Calculated properties

compound & space group & method & result \\
\hline
C8H14CuN4O6 & P21, No. 4 & r2SCAN+rVV10 & hole effective mass mh* at 15° from [100] 11 m_e; hole effective mass at 15° from the normal to the ab plane 38 m_e \\
RbCaTiBr6 & C2/c, No. 15 & r2SCAN+U+rVV10 & hole effective mass mh* at 5° from [100] 5.7 m_e; hole effective mass along [010] 15 m_e; hole effective mass at 5° from the normal to the ab plane 34 m_e \\
PtS6Br2 & P-1, No. 2 & r2SCAN+rVV10 & hole effective mass mh* at 18° to the [1−11] axis 0.78 m_e; hole effective mass mh* at 17° to the [11−1] axis 1.4 m_e; hole effective mass mh* at 14° to the [011] axis 2.0 m_e \\
Na4PtIn3O8 & C2/m, No. 12 & r²SCAN & hole effective mass mh* at 27° to the [101] axis 7.1 m_e; hole effective mass along [010] 18 m_e; hole effective mass mh* at 9° to the [10−1] axis 32 m_e \\
RbKCdO2 & I4mm & r²SCAN & m* of holes parallel to the (001) plane 2.6 m_e; hole effective mass along [001] 7.3 m_e \\
titanite-type CaAlTaO5 & - & r²SCAN & effective mass of holes at 5° to the bc-plane normal 2.2 m_e; hole effective mass at 5° from the c axis 2.6 m_e; hole effective mass along [010] 7.2 m_e \\
C5H8Cl3MnNO & P21/c, No. 14 & r2SCAN+rVV10 & hole effective mass along [010] 2.1 m_e; hole effective mass at 14° from the normal to the ab plane 47 m_e \\
BaIn2Si3O10 & P21/m, No. 11 & r²SCAN & hole effective mass along [010] 2.8 m_e; hole effective mass at 7° from the normal to the ab plane 11 m_e; hole effective mass mh* at 7° from [100] 18 m_e \\